Crystal & Symmetry & System & Functional & Remark & Result \\
\hline
bare Ta(110) & - & band of the symmetric Ta-C stretch of CH bonded to two C and two Ta (the lower in wavenumber of 2 such; 2 modes per cell) at the reacting site after the step RuCp2 → Ru(C5H5)* + C5H5*, 1.2 nm² cell & PBEsol & such values missed their lab check in r2SCAN+rVV10; the product may have lower forms & intensity-weighted band center in the harmonic approximation 334 cm^-1 \\
Ru(10$\bar{1}$0) with 9.8×10¹⁴ F/cm² on its terrace & - & etch step *RuO2 + *F → RuO2F(g) (the Ru is an adatom, and takes F from the terrace), surface unit cell of 0.92 nm² & r2SCAN+rVV10 & r2SCAN+rVV10's magnetism here may be an artefact & Bader charge on the reacting F atom in the transition state -0.63 e \\
ZnInGaO$_{4}$ (IGZO) & R3m & manganese dopant on a zinc site, orientationally averaged, ordered configuration, 1×10²⁰ cm⁻³ defects in the +1 charge state with 4 unpaired electrons each, without scattering by free carriers & r2SCAN + T-matrix and Boltzmann transport & this method missed its lab check on dopants that give free carriers; the defect's scattering is probably a little low; leaves out scattering by the defect's spin or reorientation; the real, disordered material conducts heat much less well & lattice thermal conductivity at 300 K with defect scattering from force-constant changes only 21.7 W m⁻¹ K⁻¹ \\
bare wurtzite ZnO(10-10) & - & Ti atom (in C9H21O3Ti; bonded to 3 O, and to 2 O and Zn of the surface) of the adsorbed product of the step Ti(OiPr)4 → Ti(OiPr)3* + OiPr*, coverage 0.75 per nm² & r2SCAN ΔSCF on r2SCAN+rVV10 geometries & its lab check passed, but had no case like this; its calibration, in a metal, may not carry over; the product may have lower forms; less sure, as electrons probably drifted into a level that the hole pulls down; less sure for a transition metal in a compound & binding energy E$_{b}$ of the titanium 2p3/2 level with respect to the vacuum level of the surface without adsorbates (calibrated to one measured line) 462.88 eV \\
amorphous 2:3:1 indium-gallium-zinc oxide & - & H atom (neighbours Ga at 1.53 Å (which has 3 O); nearest O at 2.26 and 2.64 Å) at an O vacancy with one H 3.0 Å away (charge -1; as H on metal; the missing O was bonded to 2 Ga and 1 Zn; the metals nearest to the vacant site are Zn at 1.8 Å, In at 2.0 Å, In at 2.5 Å, Ga at 3.3 Å and Ga at 3.5 Å) & LAK on r2SCAN geometries & such values missed their lab check, which had only other elements; a learned potential made the glass; metals trap two of the electrons, and in HSE06 such forms are almost never as stable as charge +1; includes a lasting rearrangement of the glass & ²H quadrupolar coupling constant (C_Q) 0.089 MHz; η (EFG) 0.05 \\
B3-type ZnO:Ce with cation-site occupancies of 4.17% Ce and 4.17% compensating vacancies & - & fully relaxed Zn$_{44}$Ce$_{2}$O$_{48}$ supercell, one special quasi-random structure & HSE06 on r2SCAN+rVV10 geometries & not checked against measurements & ΔE relative to wurtzite 22.7 meV per formula unit \\
cubic diindium trioxide & - & defect pair of a gallium dopant on an indium site and a gallium dopant on an indium site, charge +1, spin 1/2, on the In site with 6 O at a mean 2.18 Å and the In site with 6 O at a mean 2.19 Å, about C1 symmetry, nucleus: Ga with 5 O at 1.90 to 2.06 Å, part of the defect, 2.75 Å from the atom with the most spin & DD-PBE0 on HSE06 geometries & - & ∫(ρ↑ − ρ↓) dV over the atom's Voronoi cell -0.005 electrons \\
atomic I on mixed-terminated (Co/Si) CoSi(100) pre-dosed with 5.1 I per nm² & - & 1.17 nm² surface supercell & rev-vdW-DF2 & the layer rearranges into a higher form than its reference, and a lower one may exist; the search may have missed a lower arrangement of the layer & nearest surface Co distance from adsorbate I 2.52 angstrom; nearest surface Si distance from adsorbate I 2.85 angstrom \\
amorphous In-Zn-O with In:Zn = 1:2 & - & O atom (neighbours Zn at 1.88 Å (which has 4 O), Zn at 2.04 Å (4 O), In at 2.24 Å (6 O), In at 2.30 Å (5 O); 2.37 Å from the defect) at interstitial H (charge -1; as H on metal; nearest metals Zn at 1.6 Å, In at 1.8 Å, Zn at 2.4 Å, Zn at 2.9 Å and Zn at 3.1 Å) & r2SCAN & such values missed their lab check; a learned potential made the glass; usually not the lowest form at this charge & ¹⁷O QCC (C_Q) 3.51 MHz; η (EFG) 0.51 \\
amorphous In-Ga-O with In:Ga = 1:2 & - & O atom (bonded to 1 In and 2 Ga at 1.80 to 2.20 Å), no defects, quench #4 & r2SCAN with semicore states & such values missed their lab check; a learned potential made the glass & ¹⁷O QCC (C_Q) 4.89 MHz \\
Sb$_{2}$Te$_{3}$ (diantimony tritelluride) & - & struck Te lattice atom, tetradymite structure, PKA bonded to 3 Sb, 140-atom supercell at 0 K, r2SCAN+rVV10 lattice, recoil along [0.93 -1 0.07 -0.01], 36° from the nearest bond direction, impact parameter 1.8 Å with the Sb atom 2.4 Å ahead & r2SCAN molecular dynamics & not checked against measurements & E$_{d}$ (any lasting lattice damage) 7.93 eV; TDE for Frenkel pair production (PKA or any other atom) 7.93 eV \\
protonolysis reaction RuOF$_{4}$(g) + HI(g) → RuOF$_{3}$I(g) + HF(g) & - & - & ωB97X-D3(BJ) & - & r_Ru–I (new bond in product 1) 2.52 angstrom; Mayer bond order (MBO) of the newly formed Ru–I bond in the first product 1.15; Ru Hirshfeld charge (first product) 0.83 e; newly formed H–F bond distance in product 2 0.93 angstrom; Mayer bond index for the H-F bond formed in the second product 0.97 \\
monoclinic hafnium(IV) oxide & P2$_{1}$/c & defect pair of a sulfur dopant on an oxygen site and a tantalum dopant on a hafnium site, charge -1, spin 1, on the O site with 3 Hf at a mean 2.08 Å, about C1 symmetry, nucleus: O with 3 Hf at 2.12 to 2.24 Å and 1 Ta at 2.16 Å, 2.16 Å from the atom with the most spin & r2SCAN on HSE06 geometries & - & oxygen-17 quadrupole coupling constant (QCC) -0.82 MHz; ∫(ρ↑ − ρ↓) dV over the atom's Voronoi cell 0.079 electrons \\
isolated slab with 6 metal-atom layers built from bulk non-polar Pbcn ZrO$_{2}$ in the (100) orientation & - & clean slab, indexed to a 5.0 × 5.6 × 5.2 Å bulk cell & r2SCAN+rVV10 & not checked against measurements; the Pbcn crystal isn't quite a minimum; it may have no barrier to the lower form; only metastable & mean cation Bader charge Q$_{B}$ in cation layer 1 from the surface, averaged over the upper and lower faces 2.58 e; mean cation Bader charge Q$_{B}$ in cation layer 2 from the surface, averaged over the upper and lower faces 2.66 e; mean cation Bader charge Q$_{B}$ in cation layer 3 from the surface, averaged over the upper and lower faces 2.68 e \\
Si(100)-(2×1), with one F on each dimer atom & - & etch step F(g) → F (on the site's own Sn), with the surface's Si-Si parted, and Si-F formed, and Sn-F parted (the first reaction of F• near the Sn-Si back bond of (*Si)SnF3; once the site has reacted with 2 F2; Sn in place of the reacting Si atom), 1.18 nm² cell & RPBE//r2SCAN+rVV10 & not checked against measurements & reaction energy from the separated reactants to the product -3.28 eV \\
TiSi$_{2}$ (titanium disilicide) & Cmcm & vacancy-mediated bismuth diffusion, substituting for Si, with an Si vacancy partner, cell setting a < c < b & PBEsol on r2SCAN geometries & the same calculation in r2SCAN missed its lab check & activation energy of diffusion at a fixed vacancy concentration 0.18 eV \\
the aqueous cleavage of the Sn-O bond of Sn(OH)3-OIn(OH)2(H2O) (a cluster model of an oxide of In, Ga, Zn or Sn, such as IGZO or ITO) by H3PO4 & - & 3 further explicit waters, etchant at 1 mol/L, a path on which the metal first binds the new group & ωB97M-V/SMD//B3LYP-D4 & this method missed its lab check; in ωB97M-V/SMD it lies below a neighboring minimum, so is no barrier from that side; includes the metal's uptake of water; the metal may hold too few waters; forms with a further bridge, which can be much lower, were left out & Gibbs free energy of the second transition state (H transfer) relative to the separated reactants at 25 °C -108.8 kJ mol⁻¹ \\
bare Pt(111) & - & N atom (in N2; bonded to N, and to Pt of the surface) of reacted N2O (split into N2 (on Pt) and O (on Pt)), coverage 0.94 per nm² & r2SCAN ΔSCF on r2SCAN+rVV10 geometries & other products may be lower & binding energy of the N 1s photoemission line (zero at the Fermi level, calibrated using one measured line) 400.78 eV \\
the aqueous equilibrium [Ru(H2O)6]²⁺ + C10H12N2O8⁴⁻ ⇌ [Ru(C10H12N2O8)(H2O)]²⁻ + 5 H2O & - & ligand, in any protonation state: ethylenediaminetetraacetate & PBE0-D3(BJ)/SMD//B3LYP-D4 with no outer waters & the same calculation in ωB97M-V/SMD missed its lab check; the method's mean absolute error on like measurements is 10.0 log units & log₁₀ K$_{bind}$ (25 °C) 56.5 \\
diamond-cubic germanium & Fd$\bar{3}$m & defect pair of substitutional boron and substitutional nitrogen, at the measured lattice, charge 0, C3v symmetry, local vibrational mode: the 3rd highest of 3 & HSE06 & - & harmonic wavenumber for a supercell of 64 lattice sites with single-k-point sampling 358 cm^-1 \\
B1 magnesium monoxide & - & iron dopant on a magnesium site, charge +1, spin 5/2, about Oh symmetry, nucleus: Fe with 6 O at 2.05 Å, part of the defect and with the most spin & DD-PBE0 on HSE06 geometries & - & ∫(ρ↑ − ρ↓) dV over the atom's Voronoi cell 4.332 electrons \\
CoAl (cobalt monoaluminide) & Pm$\bar{3}$m & under (112)[$\bar{1}$$\bar{1}$1] shear, all other stress components relaxed & r2SCAN & - & G (small strain) 125 GPa \\
Si0.5Ge0.5(100)-(2×1), with one Cl on each dimer atom & - & etch step H(g) → H (on its neighbour Si), with the surface's Si-Si parted (the first reaction of H• near the Si-Si back bond of (*Ge)(*GeCl)(*Si)SiCl), 1.22 nm² cell & r2SCAN+rVV10 & one random arrangement of the alloy & bond length of the newly formed Si–H bond in the product state 1.51 angstrom \\
4H-carborundum & - & defect pair of interstitial nitrogen and interstitial nitrogen, 4H, q = -2, C site (4 × Si at 1.88–1.90 Å) & r2SCAN & - & average Bader charge of 2 Si atoms 2.7 Å from the defect center 2.76 e; q$_{Bader}$(Si) for one atom 2.8 Å from the defect center 2.84 e; average Bader charge of 3 C atoms 3.0 Å from the defect center -2.72 e; average Bader charge of 2 C atoms 3.6 Å from the defect center -2.73 e \\